Simulation summary

- Ga2O3 [R-3c], corundum structure, (0001)[2-1-10] shear, all other stress components relaxed: r2SCAN (remark: this method missed its lab check) ideal shear strength τ_max (first peak of true stress vs. strain) 9.81 GPa, theoretical strength as a fraction of the shear modulus (τ_th/μ) 0.114
- CuI [F-43m], (111)[11-2] shear loading, all other σ_ij = 0: r2SCAN (remark: this method missed its lab check; another distortion may set in much earlier) ideal shear strength τ_max (first peak of true stress vs. strain) 2.35 GPa, theoretical strength as a fraction of the shear modulus (τ_th/μ) 0.204
- GaSb [F-43m], (110)[001] shear loading, all other σ_ij = 0: RPBE (remark: the same calculation in r2SCAN missed its lab check) ideal shear strength τ_max (first peak of true stress vs. strain) 6.94 GPa
- SiC [P63mc], 6H polytype, in shear on (0001) along [2-1-10], other stresses relaxed: RPBE (remark: the same calculation in r2SCAN missed its lab check) ideal shear strength τ_max (first peak of true stress vs. strain) 30.5 GPa
- GaAs [F-43m], ordered substitutional alloy with Si occupying 1/8 of the Ga sites, electrically neutral F-43m cell of Ga7SiAs8, shear loading along [11-2] on (111), fully relaxed apart from the imposed shear: RPBE (remark: not checked against measurements; another distortion may set in much earlier; earlier instabilities weren't tested) ideal shear strength τ_max (first peak of true stress vs. strain) 4.55 GPa, engineering shear strain γ at the ideal shear strength 38.5 %, relative change in theoretical shear strength compared with the undoped material -14.1 %